Simulation summary

Crystal, Space group, System, Functional, Remark, Result
Au5Cu, #189, "(10-10) face, thickness t = 12.7 Å", optB88-vdW, -, density of states within about 0.2 eV of the Fermi energy 0.274 states/eV per atom
Pt4Au, #87, "(110) face, thickness t = 13.3 Å", DFT-PBEsol, -, density of states within about 0.2 eV of the Fermi energy 1.520 states/eV per atom
AgInBi, #71, -, HSE03, -, density of states within about 0.2 eV of the Fermi energy 0.384 states/eV per atom
Pd2Sn4Sb, #166, "(10-11) face, thickness t = 7.7 Å", hybrid DFT (HSE06), -, density of states within about 0.2 eV of the Fermi energy 0.432 states/eV per atom
Y2Sb, P4/nmm, "(100) surface, 6.6 Å film", hybrid DFT (HSE06), -, density of states within about 0.2 eV of the Fermi energy 0.823 states/eV per atom
Hf3Co2NiSi3, #156, "(11-20) face, thickness t = 7.9 Å", hybrid DFT (HSE06), -, density of states within about 0.2 eV of the Fermi energy 0.329 states/eV per atom
V5Ir, #65, -, MS1, -, density of states within about 0.2 eV of the Fermi energy 0.740 states/eV per atom
V3W3N4, #99, "(110) face, thickness t = 6.1 Å", rev-vdW-DF2, -, density of states within about 0.2 eV of the Fermi energy 0.659 states/eV per atom
Sc4InBiN2, #187, -, DFT-PBEsol, -, density of states within about 0.2 eV of the Fermi energy 0.489 states/eV per atom; Voigt–Reuss–Hill shear modulus 65.14 GPa; Young's modulus (Voigt–Reuss–Hill average) 162.7 GPa; C11 210.1 GPa; C12 73.77 GPa; C13 51.94 GPa
Ir2Rh, #164, "(0001) face, thickness t = 19.8 Å", HSEsol, -, density of states within about 0.2 eV of the Fermi energy 0.884 states/eV per atom
CaHg2, #191, "(11-20) face, thickness t = 7.3 Å", DFT-PBEsol, doubtful, density of states within about 0.2 eV of the Fermi energy 0.837 states/eV per atom
stannite Cu2FeSnS4, -, "(100) face, thickness t = 13.5 Å", DFT-PBEsol, not the ground state, density of states within about 0.2 eV of the Fermi energy 0.494 states/eV per atom; spin polarization near the Fermi level -11.64 %; largest on-site spin moment 2.906 Bohr magnetons
Ti3AgTe6, R-3, "(10-10) surface, 7.6 Å film", GAM, -, density of states within about 0.2 eV of the Fermi energy 0.711 states/eV per atom
ScZr5Ru4, #123, "(101) face, thickness t = 12.7 Å", hybrid DFT (HSE06), -, density of states within about 0.2 eV of the Fermi energy 0.562 states/eV per atom
Ba2Y2Bi2S, #139, "(100) face, thickness t = 7.7 Å", hybrid DFT (HSE06), -, density of states within about 0.2 eV of the Fermi energy 0.524 states/eV per atom
InAlSe2, #140, "(100) face, thickness t = 8.1 Å", DFT-PBEsol, doubtful, density of states within about 0.2 eV of the Fermi energy 0.158 states/eV per atom